Calculated properties

Calculations on the (111) surface of BiBr3 in C2/m with optB86b-vdW yield an E_surf of 0.23 J m⁻².

With r2SCAN meta-GGA, we obtain for the (100) surface of tetragonal Ti2IrCuSn2 in I-42d an E_surf of 1.92 J m⁻².

Calculations on the (101) surface of MnP-type PdGe with r2SCAN+rVV10 yield an E_surf of 1.45 J m⁻².

With DFT (PBE), we obtain for the (11-20) surface of millerite (NiS) in R3m (no spin) an E_surf of 0.54 J m⁻².

With r2SCAN+rVV10, we obtain for the (0001) surface of NaPaO3 in R-3 an E_surf of 0.37 J m⁻².

With r2SCAN+rVV10, we obtain for the (20-1) surface of monoclinic WSiAs in C2/m an E_surf of 1.40 J m⁻².

Calculations on the (10-12) surface of Pt2ZnSi in P63/mmc with r2SCAN meta-GGA yield an E_surf of 1.31 J m⁻².

With r2SCAN meta-GGA, we obtain for the (20-21) surface of LaIr3B2 in P6/mmm an E_surf of 1.69 J m⁻².

Calculations on the (101) surface of monoclinic CaDy2ThS6 in P2_1/m with r2SCAN meta-GGA yield an E_surf of 0.39 J m⁻².

With DFT (PBE), we obtain for the (100) surface of rocksalt ThP an E_surf of 0.87 J m⁻².

Calculations on the (101) surface of IrPtSi3 in Pnma with r2SCAN meta-GGA yield an E_surf of 1.71 J m⁻².

With DFT (PBE), we obtain for the (110) surface of tetragonal TiSb2 in I4/mcm an E_surf of 0.90 J m⁻².

Calculations on the (001) surface of Zr4Te3 in C2/m with r2SCAN+rVV10 yield an E_surf of 0.61 J m⁻².

With r2SCAN meta-GGA, we obtain for the (11-21) surface of hexagonal Pt6Sn2P in P-62m (remark: perhaps lowered by a distortion) an E_surf of 0.76 J m⁻².

Calculations on the (001) surface of orthorhombic La5P4Se in Immm with r2SCAN+rVV10 yield an E_surf of 1.05 J m⁻².

Calculations on the (0001) surface of LaMgGa in P-62m with r2SCAN+rVV10 yield an E_surf of 1.30 J m⁻².